Relaxed structures from a DFT study of perovskite CaTiO3 with 1 Bi for Ca and 1 Li for Ca in 8 formula units; lowest arrangement found, stress-free

They can include metastable forms, forms that only their symmetry keeps from distorting, and reference structures, such as a clean host or a free molecule. Many lattices were held, and may come from another functional. Learned potentials proposed many of the starting structures, and made any amorphous part.

A crystal, started in the perovskite structure (BiCa6LiTi8O24), loosely relaxed in PBEsol with the lattice free:
{"group": "Pm", "cell": {"a": 7.591, "b": 7.597, "c": 7.696, "beta": 91.3}, "sites": [["Bi", "1b", 0.9792, 0.5, 0.5314], ["Ca", "1a", 0.0276, 0, 0.4894], ["Ca", "1a", 0.5164, 0, 0.4839], ["Ca", "1a", 0.5246, 0, 0.9872], ["Ca", "1b", 0.4686, 0.5, 0.0192], ["Ca", "1b", 0.4791, 0.5, 0.5339], ["Ca", "1b", 0.9851, 0.5, 0.0394], ["Li", "1a", 0.9617, 0, 0.074], ["O", "1a", 0.1919, 0, 0.2177], ["O", "1a", 0.2871, 0, 0.7884], ["O", "1a", 0.7066, 0, 0.718], ["O", "1a", 0.7817, 0, 0.2986], ["O", "1b", 0.2284, 0.5, 0.7], ["O", "1b", 0.2976, 0.5, 0.2789], ["O", "1b", 0.7182, 0.5, 0.1961], ["O", "1b", 0.8039, 0.5, 0.7841], ["O", "2c", 0.0021, 0.2233, 0.6939], ["O", "2c", 0.2155, 0.2985, 0.9963], ["O", "2c", 0.2922, 0.2093, 0.4949], ["O", "2c", 0.4994, 0.2059, 0.2058], ["O", "2c", 0.5049, 0.2889, 0.7921], ["O", "2c", 0.7061, 0.2927, 0.4963], ["O", "2c", 0.7954, 0.2023, 0.0006], ["O", "2c", 0.9991, 0.2917, 0.2863], ["Ti", "2c", 0.2466, 0.2448, 0.7677], ["Ti", "2c", 0.2508, 0.2453, 0.2585], ["Ti", "2c", 0.7428, 0.2527, 0.2612], ["Ti", "2c", 0.7539, 0.2431, 0.7698]]}

A crystal, started in the perovskite structure (BiCa6LiTi8O24), loosely relaxed in PBEsol with the lattice free:
{"group": "Pm", "cell": {"a": 7.608, "b": 7.587, "c": 7.679, "beta": 91.21}, "sites": [["Bi", "1a", 0.9686, 0, 0.0143], ["Ca", "1a", 0.4766, 0, 0.5245], ["Ca", "1a", 0.4827, 0, 0.0352], ["Ca", "1a", 0.9845, 0, 0.5329], ["Ca", "1b", 0.019, 0.5, 0.4865], ["Ca", "1b", 0.0242, 0.5, 0.9795], ["Ca", "1b", 0.526, 0.5, 0.4918], ["Li", "1b", 0.4606, 0.5, 0.067], ["O", "1a", 0.2221, 0, 0.1988], ["O", "1a", 0.2995, 0, 0.7832], ["O", "1a", 0.7324, 0, 0.6971], ["O", "1a", 0.8056, 0, 0.2776], ["O", "1b", 0.2125, 0.5, 0.7162], ["O", "1b", 0.2874, 0.5, 0.2978], ["O", "1b", 0.6904, 0.5, 0.2147], ["O", "1b", 0.784, 0.5, 0.7841], ["O", "2c", 0.0025, 0.2945, 0.2039], ["O", "2c", 0.0065, 0.2161, 0.7883], ["O", "2c", 0.2092, 0.209, 0.4954], ["O", "2c", 0.2997, 0.2949, 0.9996], ["O", "2c", 0.5029, 0.2038, 0.2885], ["O", "2c", 0.5036, 0.2761, 0.6931], ["O", "2c", 0.7188, 0.1986, 0.9946], ["O", "2c", 0.7933, 0.2928, 0.4936], ["Ti", "2c", 0.2463, 0.2498, 0.2627], ["Ti", "2c", 0.2611, 0.2546, 0.7663], ["Ti", "2c", 0.7421, 0.2532, 0.7568], ["Ti", "2c", 0.7458, 0.256, 0.2579]]}

A crystal, started in the perovskite structure (BiCa6LiTi8O24), relaxed in PBEsol with the lattice free:
{"group": "Pm", "cell": {"a": 7.6, "b": 7.59, "c": 7.677, "beta": 91.37}, "sites": [["Bi", "1b", 0.9794, 0.5, 0.531], ["Ca", "1a", 0.0216, 0, 0.4779], ["Ca", "1a", 0.0301, 0, 0.9784], ["Ca", "1a", 0.5268, 0, 0.4856], ["Ca", "1b", 0.4773, 0.5, 0.5179], ["Ca", "1b", 0.4848, 0.5, 0.0317], ["Ca", "1b", 0.9726, 0.5, 0.0125], ["Li", "1a", 0.4618, 0, 0.0658], ["O", "1a", 0.2103, 0, 0.7148], ["O", "1a", 0.2893, 0, 0.2906], ["O", "1a", 0.6921, 0, 0.2128], ["O", "1a", 0.7901, 0, 0.7842], ["O", "1b", 0.2208, 0.5, 0.1937], ["O", "1b", 0.3046, 0.5, 0.7778], ["O", "1b", 0.7292, 0.5, 0.6941], ["O", "1b", 0.8053, 0.5, 0.2734], ["O", "2c", 0.0039, 0.2047, 0.2013], ["O", "2c", 0.0081, 0.2908, 0.7843], ["O", "2c", 0.2138, 0.288, 0.4919], ["O", "2c", 0.3003, 0.2048, 0.9964], ["O", "2c", 0.5045, 0.2962, 0.2834], ["O", "2c", 0.5057, 0.2206, 0.6914], ["O", "2c", 0.7185, 0.2995, 0.9926], ["O", "2c", 0.7974, 0.2102, 0.49], ["Ti", "2c", 0.2462, 0.2515, 0.252], ["Ti", "2c", 0.262, 0.2457, 0.7618], ["Ti", "2c", 0.7432, 0.2443, 0.7612], ["Ti", "2c", 0.747, 0.2443, 0.2501]]}

A crystal, started in the perovskite structure (BiCa6LiTi8O24), relaxed in r2SCAN+rVV10 with the lattice free:
{"group": "Pm", "cell": {"a": 7.608, "b": 7.605, "c": 7.676, "beta": 91.26}, "sites": [["Bi", "1b", 0.9787, 0.5, 0.5292], ["Ca", "1a", 0.0212, 0, 0.4791], ["Ca", "1a", 0.0291, 0, 0.9789], ["Ca", "1a", 0.5248, 0, 0.4864], ["Ca", "1b", 0.478, 0.5, 0.5174], ["Ca", "1b", 0.485, 0.5, 0.0307], ["Ca", "1b", 0.9738, 0.5, 0.012], ["Li", "1a", 0.4622, 0, 0.0639], ["O", "1a", 0.2124, 0, 0.7146], ["O", "1a", 0.2884, 0, 0.2898], ["O", "1a", 0.6925, 0, 0.2117], ["O", "1a", 0.7891, 0, 0.7841], ["O", "1b", 0.2212, 0.5, 0.1949], ["O", "1b", 0.3031, 0.5, 0.7781], ["O", "1b", 0.731, 0.5, 0.6943], ["O", "1b", 0.804, 0.5, 0.2744], ["O", "2c", 0.0038, 0.2059, 0.2017], ["O", "2c", 0.0082, 0.2889, 0.7847], ["O", "2c", 0.214, 0.287, 0.492], ["O", "2c", 0.3011, 0.2051, 0.9965], ["O", "2c", 0.5045, 0.2953, 0.284], ["O", "2c", 0.5059, 0.2217, 0.6922], ["O", "2c", 0.7184, 0.2993, 0.9927], ["O", "2c", 0.797, 0.2105, 0.4901], ["Ti", "2c", 0.2467, 0.2512, 0.2518], ["Ti", "2c", 0.2617, 0.2457, 0.7617], ["Ti", "2c", 0.7431, 0.2439, 0.761], ["Ti", "2c", 0.7468, 0.2439, 0.2495]]}

A crystal, started in the perovskite structure (BiCa6LiTi8O24), relaxed in LDA with the lattice free:
{"group": "Pm", "cell": {"a": 7.526, "b": 7.524, "c": 7.587, "beta": 91.4}, "sites": [["Bi", "1b", 0.9806, 0.5, 0.5299], ["Ca", "1a", 0.0231, 0, 0.4746], ["Ca", "1a", 0.0317, 0, 0.9769], ["Ca", "1a", 0.5303, 0, 0.4846], ["Ca", "1b", 0.4767, 0.5, 0.5186], ["Ca", "1b", 0.4845, 0.5, 0.032], ["Ca", "1b", 0.9717, 0.5, 0.0124], ["Li", "1a", 0.4621, 0, 0.0641], ["O", "1a", 0.2083, 0, 0.7148], ["O", "1a", 0.2899, 0, 0.2926], ["O", "1a", 0.6891, 0, 0.2117], ["O", "1a", 0.789, 0, 0.7869], ["O", "1b", 0.2191, 0.5, 0.1938], ["O", "1b", 0.3041, 0.5, 0.7788], ["O", "1b", 0.7282, 0.5, 0.694], ["O", "1b", 0.8056, 0.5, 0.2742], ["O", "2c", 0.0029, 0.2033, 0.2014], ["O", "2c", 0.0073, 0.2905, 0.7865], ["O", "2c", 0.2127, 0.2881, 0.4934], ["O", "2c", 0.3013, 0.2036, 0.9977], ["O", "2c", 0.5036, 0.2974, 0.2849], ["O", "2c", 0.505, 0.2203, 0.69], ["O", "2c", 0.7173, 0.3013, 0.9937], ["O", "2c", 0.7975, 0.2085, 0.4913], ["Ti", "2c", 0.2488, 0.2512, 0.2507], ["Ti", "2c", 0.2624, 0.2454, 0.7599], ["Ti", "2c", 0.7443, 0.2444, 0.7599], ["Ti", "2c", 0.7484, 0.2439, 0.2481]]}
